tetragonal Sc4RuPd3 (space group #123); r²SCAN; net spin moment 0.0 μB/atom
tetragonal MgBe3Po2Te2 (space group #115); r2SCAN+rVV10; net spin moment 0.0 μB/atom
orthorhombic TaNiSb2 (space group #62); r²SCAN; net spin moment 0.0 μB/atom
orthorhombic GeSbTe (space group #44); r2SCAN+rVV10; net spin moment 0.0 μB/atom
Ta3InB3 (space group Cmcm); r²SCAN; net spin moment 0.0 μB/atom
tetragonal KTh2ONF4 (space group #119); r2SCAN+rVV10; net spin moment 0.0 μB/atom
tetragonal Zn3MoO6 (space group #113); r2SCAN+rVV10; net spin moment 0.0 μB/atom
tetragonal Sc2Ti3C2N3 (space group #139); r²SCAN; net spin moment 0.0 μB/atom
tetragonal K2Zn3Se4 (space group #115); r2SCAN+rVV10; net spin moment 0.0 μB/atom
monoclinic MgGa2Te2Se2 (space group #5); r2SCAN+rVV10; net spin moment 0.0 μB/atom
α-SrCr2O4; r2SCAN+U; net spin moment 0.0 μB/atom
Li7Ti12CuB32Cl (space group R3m); r²SCAN; net spin moment 0.0 μB/atom
Ta2AuN (space group P-3m1); r²SCAN; net spin moment 0.0 μB/atom
Ni13Pd4PtIn6N4 (space group P4/mmm); r²SCAN; net spin moment 0.0 μB/atom
tetragonal CsY10O10 (space group #139); r2SCAN+rVV10 (remark: the magnetic order is undecided); net spin moment 0.0 μB/atom
orthorhombic Mo2O3 (space group #60); r2SCAN+U; net spin moment 0.0 μB/atom
monoclinic CrTiO5 (space group #9); r²SCAN; net spin moment 0.0 μB/atom
orthorhombic Na2RuNbO6 (space group #24); r²SCAN; net spin moment 0.0 μB/atom
tetragonal RbAcTa2O7 (space group #123); r²SCAN; net spin moment 0.0 μB/atom
orthorhombic RhGeP (space group #31); r²SCAN; net spin moment 0.0 μB/atom
ilmenite-type ZnTiO3 (space group R-3); HSE06; net spin moment 0.0 μB/atom
tetragonal NbMo3B5 (space group #141); r²SCAN; net spin moment 0.0 μB/atom
rhombohedral Sr2La2Sc2GeSiO12 (space group #146); r²SCAN; net spin moment 0.0 μB/atom
orthorhombic Cs2MoO4; r2SCAN+U+rVV10; net spin moment 0.0 μB/atom